Calculated properties

Compound  System  Method  Remark  Intrinsic coercive field from the maximum slope of the switching path, forward [MV/cm]  Intrinsic coercive field for backward switching, from the steepest slope of the energy path [MV/cm]
polar orthorhombic (Pca21) ZrO2 with Ca on 6.25% of the cation sites and compensating vacancies on 3.12% of the O sites  zero external stress, one special quasi-random Zr30Ca2O62 cell, domain-wall-free switching with interchange of the spacer and polar layers  r2SCAN+rVV10  this method missed its lab check; the polar phase is strongly distorted; includes an atom's hop to another site; real films switch at far lower fields  9.9  5.5
In-doped wurtzite Al0.75Sc0.25N with In on 8.33% of cation sites  zero stress, single Al32Sc12In4N48 SQS, homogeneous polarization switching via the nonpolar h-BN-like phase  GGA-PBEsol  the same calculation in r2SCAN+rVV10 missed its lab check; real films switch at far lower fields  15.8  15.3
wurtzite Al0.75Sc0.25N with Zn on 8.33% of the cation sites and Si on 8.33% of the cation sites  stress-free, one quasi-random Al28Sc12Si4Zn4N48 cell, uniform polarization reversal through the layered hexagonal structure  r2SCAN+rVV10  this method missed its lab check; real films switch at far lower fields  19.3  19.3
In-doped wurtzite AlN with In on 16.7% of cation sites  zero stress, single Al40In8N48 SQS, homogeneous polarization switching via the nonpolar h-BN-like phase  r2SCAN+rVV10  this method missed its lab check; real films switch at far lower fields  36.1  36.0
wurtzite GaN with La on 4.17% of the cation sites  stress-free, one quasi-random Ga46La2N48 cell, uniform polarization reversal through the layered hexagonal structure  r2SCAN+rVV10  this method missed its lab check; real films switch at far lower fields  38.9  38.8
polar orthorhombic (Pca21) Hf0.5Zr0.5O2 with Sc on 6.25% of the cation sites, compensating vacancies on 1.56% of the O sites and uncompensated vacancies on 3.12% of the O sites  stress-free, one quasi-random Hf15Zr15Sc2O61 cell, uniform polarization reversal through the tetragonal structure  LDA  the same calculation in r2SCAN+rVV10 missed its lab check; real films switch at far lower fields  9.9  9.8
Gd–Sc co-doped polar o-phase HfO2 (Pca2_1) with Gd on 6.25% and Sc on 6.25% of cation sites, compensated by vacancies on 3.12% of O sites  cell relaxed to zero stress, single Hf28Gd2Sc2O62 SQS, all units switched together via the tetragonal structure  GGA-PBEsol  the same calculation in r2SCAN+rVV10 missed its lab check; real films switch at far lower fields  10.1  7.1
polar orthorhombic (Pca21) ZrO2 with Ce on 18.8% of the cation sites  stress-free, one quasi-random Zr26Ce6O64 cell, uniform polarization reversal with the polar and spacer layers swapping roles  LDA  the same calculation in r2SCAN+rVV10 missed its lab check; real films switch at far lower fields  8.0  7.3
polar orthorhombic (Pca21) HfO2 with Ca on 3.12% of the cation sites and compensating vacancies on 1.56% of the O sites  film orientation (001), biaxial strain +1%, one Hf31CaO63 SQS, switching path: uniform, polar ↔ spacer layer swap  r2SCAN+rVV10  this method missed its lab check; real films switch at far lower fields  24.3  16.2
polar orthorhombic (Pca21) Hf0.5Zr0.5O2  (001) film at 0% biaxial strain, one quasi-random Hf16Zr16O64 cell, uniform polarization reversal with oxygen crossing the cation planes, through Pbcm  LDA  the same calculation in r2SCAN+rVV10 missed its lab check; real films switch at far lower fields  16.5  16.5
polar orthorhombic (Pca21) Hf0.5Zr0.5O2 with Si on 3.12% of the cation sites  stress-free, one quasi-random Zr16Hf15SiO64 cell, uniform polarization reversal with the polar and spacer layers swapping roles  r²SCAN  the same calculation in r2SCAN+rVV10 missed its lab check; another path to the same state is lower; real films switch at far lower fields  10.1  11.4
polar orthorhombic (Pca21) Hf0.5Zr0.5O2 with Y on 6.25% of the cation sites and compensating vacancies on 1.56% of the O sites  (001) film at -2% biaxial strain, one quasi-random Hf15Zr15Y2O63 cell, uniform polarization reversal with the polar and spacer layers swapping roles  r2SCAN+rVV10  this method missed its lab check; real films switch at far lower fields  10.7  8.3